DFT (PBEsol) gives Cs2SnPbSe6 (P1) (remark: doubtful: the cell and its end members may not have kept one structure) an energy of mixing from CsSnSe3 and CsPbSe3 in the P-1 structure of 20.87 meV/atom.